{"compound": "rhombohedral cesium silver yttrium chloride (CsAg2YCl6)", "space_group": "R-3", "method": "DFT-PBEsol", "average electron effective mass [m0]": 0.48}